{"compound": "Ba4PbTi5O15", "space_group": "P4/mmm", "system": "biaxial ε∥ = +0.75%, (001) plane", "method": "PBE", "lattice constant a [Å]": 4.040, "lattice constant c [Å]": 19.93, "density [g/cm³]": 6.309, "mean distance to the nearest neighbour [Å]": 2.170, "shortest distance from Ba to its first shell of neighbours [Å]": 2.845, "longest distance from Ba to its first shell of neighbours [Å]": 2.857}